Computed values

Formula  System  Theory  Remark  Result
hydroxylated anatase TiO2(001), with 4.7 terminal OH per nm²  surface Ti atom (bonded to 6 O; 1.5 Å below the adsorbate-free surface's top heavy atom) beside intact adsorbed HfI4, coverage 0.78 per nm²  HSE06 ΔSCF on r2SCAN+rVV10 geometries  its lab check passed, but had no case like this; the real surface's full reconstruction is left out; less sure, as electrons probably drifted into a level that the hole pulls down; less sure for a transition metal in a compound  Ti 2p3/2 binding energy shift relative to the substrate peak 0.22 eV
pristine Si0.5Ge0.5(100) with buckled dimers in a p(2×2) arrangement  Ti atom (in Cl3Ti; bonded to 3 Cl, and to 2 Ge and 2 Si of the surface) of reacted TiCl4 (split into Cl3Ti (on Ge and Si) and Cl (on Si)), coverage 0.82 per nm²  HSE06 ΔSCF on r2SCAN+rVV10 geometries  not checked against measurements; one random arrangement of the alloy; other products may be lower; less sure, as electrons probably drifted into a level that the hole pulls down; less sure for a transition metal in a compound  Ti 2p3/2 binding energy shift relative to Ti bonded to 4 Cl in gas-phase TiCl4 -4.44 eV
bare, unpassivated (100) TiN  surface Ti atom (bonded to 5 N, and to Cl of the adsorbate; 0.1 Å below the adsorbate-free surface's top heavy atom; one of 3 alike) beside intact adsorbed SiMeCl3, coverage 0.86 per nm²  PBEsol ΔSCF on r2SCAN+rVV10 geometries  its lab check passed, but had no case like this; at best metastable, as a reacted form is lower  Ti 2p3/2 binding energy shift relative to the substrate peak 0.03 eV
Ir(111)-(2×2) with 0.25 ML of O in fcc sites  Ti atom (in I3Ti; bonded to 3 I, and to O and 2 Ir of the surface) of reacted TiI4 (split into I3Ti (on Ir and O) and I (on Ir)), coverage 0.98 per nm²  PBEsol ΔSCF on r2SCAN+rVV10 geometries  not checked against measurements; other products may be lower; less sure for a transition metal in a compound  core-level Ti 2p3/2 binding-energy shift (relative to Ti bonded to 4 I in gaseous titanium tetraiodide, after adding the adsorbate-free surface's work function) -2.12 eV
pristine C54 TiSi2(001)  surface Ti atom (bonded to 6 Si, and to O of the adsorbate; level with the adsorbate-free surface's top heavy atom) beside reacted SOCl2 (split into S (on Si and Ti), O (on Si and Ti) and 2 × Cl (on Ti)), coverage 0.64 per nm²  PBEsol ΔSCF on r2SCAN+rVV10 geometries  its lab check passed, but had no case like this; the thin slab distorts; the surface is metastable, as it has a lower form; other products may be lower  Ti 2p3/2 binding energy shift relative to the substrate peak 0.78 eV
clean Cu(111)  Ti atom (bonded to 4 O, and to Cu of the surface) of intact adsorbed Ti(OMe)4, coverage 1.14 per nm²  RPBE ΔSCF on r2SCAN+rVV10 geometries  not checked against measurements; less sure for a transition metal in a compound  core-level Ti 2p3/2 binding-energy shift (relative to Ti bonded to 4 O in gaseous Ti(OMe)4, after adding the adsorbate-free surface's work function) -1.66 eV